Simulation summary

Calculations on Al7PSb6 in I-4m2, no. 119 with hybrid DFT (HSE06) yield a mean atomic volume of 27.9 Å^3/atom.

With r²SCAN+D3(BJ), we obtain for C10H6O2 in P-1 (at 0.5 GPa) a me* of 2.09 m₀.

Calculations on TaSnTeS2Se in Cm, no. 8 with hybrid DFT (HSE06) (remark: doubtful: it includes the strain energy of another functional's geometry) yield an E_f of -0.57 eV atom⁻¹.

Calculations on Nb4Ni3Ir5 in Pm, no. 6 with SevenNet-0 (machine-learned potential) yield an E_f of -0.33 eV atom⁻¹.

Calculations on a 2D sheet of MoReSe4 (+0.5% uniaxial strain along the shortest lattice vector) with r²SCAN+SOC yield a density of states N(E) averaged over approximately EF ± 0.2 eV of 0.533 states/eV per atom.

With r²SCAN+rVV10, we obtain for La2PbI2 in R-3m, no. 166 (-0.5% (001) biaxial strain) (remark: doubtful) a me* of 0.35 m₀.

Calculations on Mn2Co5 in R-3m, no. 166 with SevenNet-0 (machine-learned potential) yield a second-order elastic constant C44 of 73.09 GPa, an isotropic Poisson ratio (VRH) of 0.367, a longitudinal wave speed cL in a polycrystal of 7.017 km/s, a transverse sound velocity vt of the polycrystalline aggregate of 3.219 km/s and an elastic-constant Debye temperature TD of 488.6 K.

Calculations on NaMgAsO4 in I-4 with DFT (r2SCAN) yield an E_f of -2.12 eV atom⁻¹.